Computed values

DD-RSH-CAM gives an arsenic interstitial defect (As_{i}) in zinc blende ZnSe [F-43m] a closest arsenic–zinc distance, charge state +1 of 2.33 Å, a closest arsenic–selenium distance, charge state 0 of 2.34 Å and a closest arsenic–zinc distance, charge state -1 of 2.32 Å.